We ran HSE06@PBE on rhombohedral InPO3 (R3m, No. 160) and found that its calculated band gap is 1.95 eV.
When orthorhombic SnTi2Ba3O9 (Amm2, No. 38) (+1.6% uniaxial deformation along [001]) is calculated with r2SCAN+rVV10, the calculated band gap is 2.77 eV.
We ran r2SCAN+D3(BJ) on InGaSe2 (P-6m2) (+1.6% biaxial strain in the (0001) plane) and found that its calculated band gap is 0.69 eV.
When trigonal ordered Sn0.375Si0.125Ge0.5 (P3m1, No. 156) is calculated with PBE0 (remark: doubtful: the step to a band edge, which was taken from another method's bands, may not hold here), the calculated band gap is 0.00 eV.
We ran GGA-PBEsol on trigonal AlCoAg2 (P3m1, No. 156) and found that its calculated band gap is 0.00 eV.
When trigonal ordered WSe0.75Te1.25 (P3m1, No. 156) is calculated with LDA, the calculated band gap is 0.31 eV.
When Sr2HfSnO6 (P4/m) is calculated with HSE06@PBE, the calculated band gap is 5.36 eV.
We ran HSE06 on cubic SnTi2PbO6 (Fm-3m, No. 225) and found that its calculated band gap is 2.26 eV.
We ran GGA-PBEsol on orthorhombic AlGaIn2As4 (Fmm2, No. 42) (remark: doubtful: the gap is so narrow that the bands may be crossed or inverted) and found that its calculated band gap is 0.07 eV.
When AlB7N8 (Imm2) (at 8 GPa) is calculated with GFN1-xTB (tight binding), the calculated band gap is 0.36 eV.
When Ba0.5Sr0.5TiO3 (alloy, Pm-3m) is measured, the optical gap is 3.05 eV (film, spin-coated at 5500 rpm on Si, annealed at 850 C, Tauc plot from reflectance). When tetragonal Ti2SrBaO6 (P4mm, No. 99) (-0.8% (001) biaxial strain) is calculated with r²SCAN, the calculated band gap is 2.27 eV.
When C15 Fe2Sc is calculated with RPBE, the calculated band gap is 0.00 eV.
We ran r²SCAN on tetragonal NbTiBa2O6 (P4/mmm, No. 123) (pressure: 10 GPa) and found that its calculated band gap is 0.00 eV.
When cubic NbNa3S4 (P-43m, No. 215) is calculated with HSE06@PBE, the calculated band gap is 4.14 eV.
When monoclinic SnCdCu2O4 (C2/m, No. 12) (+1% (001) biaxial strain) is calculated with PBE+D3(BJ), the calculated band gap is 0.00 eV.
We ran HSE06@PBE on monoclinic NbTaO5 (P2/m, No. 10) (+2.25% [001]/[010] shear strain) (remark: doubtful: the cells may differ in a second way, such as a distortion that only some of them made, so their differences needn't come from the stated change) and found that its calculated band gap is 3.84 eV.
We ran GGA-PBE on orthorhombic Ag2NiPd (Pmmm, No. 47) (biaxially strained by +1.6% in the (010) plane, cell otherwise fixed) and found that its calculated band gap is 0.00 eV.
When rhombohedral ordered Mg0.125Zn0.875O (R3m, No. 160) is calculated with mBJ, the calculated band gap is 2.60 eV.
When Pb2HfTiO6 (P4/mmm) is calculated with LDA, the calculated band gap is 1.53 eV.
We ran HSEsol on InGaAl2N4 (P3m1) (+1% biaxial strain in the (0001) plane) and found that its calculated band gap is 2.30 eV.
We ran GGA-PBEsol on rhombohedral GaIn2Li4Sb (R-3m, No. 166) and found that its calculated band gap is 0.00 eV.
When hexagonal MgCu4Si (P-6m2, No. 187) (pressure: 10 GPa) is calculated with r²SCAN, the calculated band gap is 0.00 eV.
Experimentally, InP (F-43m) has a band gap of 1.3 eV (300 K). We ran GW (G0W0 from PBE) on zinc-blende InP (F-43m, No. 216) and found that its calculated band gap is 0.92 eV.
We ran HSE06 on MgPb2Hg3S6 (P4/mmm) and found that its calculated band gap is 0.00 eV.
We ran GGA-PBEsol on orthorhombic MnLaSi2 (Cmcm, No. 63) (+1% (010) biaxial strain) and found that its calculated band gap is 0.00 eV.
When SnSi2Ge3 (I-4m2) (+1.5% biaxial strain in the (001) plane, other dimensions held) is calculated with PBE0, the calculated band gap is 1.41 eV.
When Ga0.75Al0.25As (alloy, F-43m) is measured, the band gap is 1.81 eV (film, 300 K, direct, reflectivity). When luzonite-type Ga0.75Al0.25As (pressure: 4 GPa) is calculated with GGA-PBEsol, the calculated band gap is 1.08 eV.
When monoclinic Al5Ru3Mo3 (Cm, No. 8) (+2.4% (001) biaxial strain) is calculated with GGA-PBE, the calculated band gap is 0.00 eV.
When orthorhombic ordered Cd0.5Hg0.5Te (Pmn21, No. 31) is calculated with PBEsol+D3 (remark: doubtful: the gap is so narrow that the bands may be crossed or inverted), the calculated band gap is 0.12 eV.
In experiments on unstrained CdTe (F-43m), the band gap is 1.49 eV (300 K). We ran B3LYP on zinc-blende CdTe (F-43m) (-1% uniaxial strain along [111]) and found that its calculated band gap is 1.87 eV.
We ran PBE0@PBE on CaZnO2 (P-4m2) (-0.75% biaxial strain in the (001) plane) and found that its calculated band gap is 3.76 eV.
We ran GGA-PBEsol on rhombohedral TaVC2 (R-3m, No. 166) (+0.75% uniaxial deformation along [0001]) and found that its calculated band gap is 0.00 eV.